{"formula": "amorphous In-Ga-Zn oxide (In:Ga:Zn = 2:1:2)", "case": "Ga atom (bonded to 4 O; 3.82 Å from the defect) at interstitial H (charge -1; as a hydroxyl; nearest metals Zn at 2.6 Å, In at 2.7 Å, In at 2.7 Å, Zn at 2.9 Å and In at 2.9 Å)", "xc": "r2SCAN meta-GGA", "remark": "not checked against measurements; a learned potential made the glass; it may ionize in a larger cell; metals trap two of the electrons, and in HSE06 such forms are almost never as stable as charge +1; without the cell's charged background, about 0.2 eV higher per unit of positive charge; with the core hole its sign may differ", "initial-state Ga 1s core-level binding energy shift relative to the Ga average in the defect-free film [eV]": 0.09, "ΔE_B(Ga 1s, initial state) with respect to the same site in the defect-free cell [eV]": -0.03}
{"formula": "amorphous In-Ga-Zn-O (In:Ga:Zn = 4:1:1)", "case": "Ga atom (bonded to 4 O; 2.81 Å from the defect) at interstitial H (charge -1; as H on metal; nearest metals In at 1.9 Å, In at 2.0 Å, Ga at 2.8 Å, In at 3.0 Å and In at 3.1 Å)", "xc": "r2SCAN meta-GGA", "remark": "not checked against measurements; a learned potential made the glass; usually not the lowest form at this charge; without the cell's charged background, about 0.2 eV higher per unit of positive charge; with the core hole its sign may differ", "initial-state Ga 1s core-level binding energy shift relative to the Ga average in the defect-free film [eV]": -0.19, "ΔE_B(Ga 1s, initial state) with respect to the same site in the defect-free cell [eV]": -0.08}
{"formula": "amorphous Ga2O3", "case": "Ga atom (bonded to 4 O; 2.96 Å from the defect) at an O vacancy holding one H (charge +1; as H on metal; the missing O was bonded to 3 Ga; nearest metals Ga at 1.9 Å, Ga at 2.2 Å, Ga at 2.3 Å, Ga at 3.3 Å and Ga at 3.7 Å)", "xc": "r2SCAN meta-GGA", "remark": "not checked against measurements; a learned potential made the glass; without the cell's charged background, about 0.2 eV higher per unit of positive charge; with the core hole its sign may differ", "initial-state Ga 1s core-level binding energy shift relative to the Ga average in the defect-free film [eV]": 0.05, "ΔE_B(Ga 1s, initial state) with respect to the same site in the defect-free cell [eV]": 0.12}
{"formula": "amorphous In-Ga-Zn-O (In:Ga:Zn = 2:2:1)", "case": "Ga atom (bonded to 5 O; 3.00 Å from the defect) at interstitial H (charge -1; as H on metal; nearest metals Ga at 1.7 Å, Zn at 1.8 Å, Zn at 2.7 Å, Ga at 3.0 Å and Ga at 3.1 Å)", "xc": "r2SCAN meta-GGA", "remark": "not checked against measurements; a learned potential made the glass; usually not the lowest form at this charge; without the cell's charged background, about 0.2 eV higher per unit of positive charge; with the core hole its sign may differ", "initial-state Ga 1s core-level binding energy shift relative to the Ga average in the defect-free film [eV]": -0.05, "ΔE_B(Ga 1s, initial state) with respect to the same site in the defect-free cell [eV]": -0.05}
{"formula": "amorphous In-Ga-Zn-O (In:Ga:Zn = 1:1:4)", "case": "Ga atom (bonded to 4 O; 3.41 Å from the defect) at interstitial H (charge -1; as a hydroxyl; nearest metals Ga at 2.5 Å, Zn at 2.7 Å, In at 2.8 Å, Ga at 3.4 Å and Zn at 3.6 Å)", "xc": "r2SCAN meta-GGA", "remark": "not checked against measurements; a learned potential made the glass; metals trap two of the electrons, and in HSE06 such forms are almost never as stable as charge +1; includes a lasting rearrangement of the glass; without the cell's charged background, about 0.2 eV higher per unit of positive charge; with the core hole its sign may differ", "initial-state Ga 1s core-level binding energy shift relative to the Ga average in the defect-free film [eV]": -0.45, "ΔE_B(Ga 1s, initial state) with respect to the same site in the defect-free cell [eV]": 0.08}
{"formula": "amorphous InGaZnO4", "case": "Ga atom (bonded to 4 O; to 5 O without the defect; 2.88 Å from the defect) at an O vacancy (charge +2; the missing O was bonded to 1 In, 2 Ga and 1 Zn; nearest metals In at 2.3 Å, Zn at 2.3 Å, Ga at 2.4 Å, Ga at 2.7 Å and Ga at 2.9 Å)", "xc": "r2SCAN meta-GGA", "remark": "not checked against measurements; a learned potential made the glass; includes a lasting rearrangement of the glass; without the cell's charged background, about 0.2 eV higher per unit of positive charge; with the core hole its sign may differ", "initial-state Ga 1s core-level binding energy shift relative to the Ga average in the defect-free film [eV]": 0.26, "ΔE_B(Ga 1s, initial state) with respect to the same site in the defect-free cell [eV]": -0.14}
{"formula": "amorphous Ga-Zn oxide (Ga:Zn = 5:1)", "case": "Ga atom (bonded to 4 O; to 5 O without the defect; 2.20 Å from the defect) at an O vacancy (charge +2; the missing O was bonded to 4 Ga; nearest metals Ga at 1.9 Å, Ga at 2.1 Å, Ga at 2.2 Å, Ga at 2.4 Å and Ga at 3.6 Å)", "xc": "r2SCAN meta-GGA", "remark": "not checked against measurements; a learned potential made the glass; without the cell's charged background, about 0.2 eV higher per unit of positive charge; with the core hole its sign may differ", "initial-state Ga 1s core-level binding energy shift relative to the Ga average in the defect-free film [eV]": 0.47, "ΔE_B(Ga 1s, initial state) with respect to the same site in the defect-free cell [eV]": 0.28}
{"formula": "amorphous In-Ga-Zn-O (In:Ga:Zn = 1:2:1)", "case": "Ga atom (bonded to 5 O; to 4 O without the defect; 4.00 Å from the defect) at an O vacancy holding one H (charge -1; as H on metal; the missing O was bonded to 2 In and 1 Ga; nearest metals Ga at 1.6 Å, In at 1.9 Å, In at 2.3 Å, In at 3.2 Å and Zn at 3.3 Å)", "xc": "r2SCAN meta-GGA", "remark": "not checked against measurements; a learned potential made the glass; metals trap two of the electrons, and in HSE06 such forms are almost never as stable as charge +1; without the cell's charged background, about 0.2 eV higher per unit of positive charge; with the core hole its sign may differ", "initial-state Ga 1s core-level binding energy shift relative to the Ga average in the defect-free film [eV]": -0.12, "ΔE_B(Ga 1s, initial state) with respect to the same site in the defect-free cell [eV]": -0.16}